First-principles data

We ran r2SCAN on r2SCAN+rVV10 geometries on intact adsorbed AlCl3 on bare monoclinic HfO2(001) (coverage 0.95 per nm²) (remark: the surface is metastable, as it has a lower form; at best metastable, as a reacted form is lower) and found that its shift of the vacuum level by the adsorbate (relative to the adsorbate-free surface) is 0.88 eV.